Calculations on Ag$_4$Te$_2$S (C2/m) with r²SCAN yield a reflectance (450 nm) of 36 %, a reflectance (550 nm) of 39 %, a reflectance (633 nm) of 39 % and a reflectance (650 nm) of 38 %. Calculations on Mg5AlSn4 (P4/mmm) with r²SCAN yield a reflectance (450 nm) of 81 %, a reflectance (550 nm) of 77 %, a reflectance (633 nm) of 75 % and a reflectance (650 nm) of 75 %. Calculations on CaPtIn$_2$ (Cmcm) with r²SCAN yield a reflectance (450 nm) of 53 %, a reflectance (550 nm) of 47 %, a reflectance (633 nm) of 55 % and a reflectance (650 nm) of 55 %. With r²SCAN, we obtain for YbCuBi (P6$_3$/mmc) a reflectance (450 nm) of 55 %, a reflectance (550 nm) of 56 %, a reflectance (633 nm) of 53 % and a reflectance (650 nm) of 52 %. With r²SCAN, we obtain for HfNiIr$_2$ (P4/mmm) a reflectance (450 nm) of 57 %, a reflectance (550 nm) of 50 %, a reflectance (633 nm) of 51 % and a reflectance (650 nm) of 53 %. With r²SCAN, we obtain for Sc5S6 (C2/m) a reflectance (450 nm) of 15 %, a reflectance (550 nm) of 6 %, a reflectance (633 nm) of 19 % and a reflectance (650 nm) of 27 %. Calculations on ScHfCoCu (F$\bar{4}$3m) with r²SCAN yield a reflectance (450 nm) of 39 %, a reflectance (550 nm) of 48 %, a reflectance (633 nm) of 54 % and a reflectance (650 nm) of 53 %. With r²SCAN, we obtain for Sc$_3$HfIr$_{12}$ (P4/mmm) a reflectance (450 nm) of 43 %, a reflectance (550 nm) of 63 %, a reflectance (633 nm) of 64 % and a reflectance (650 nm) of 63 %.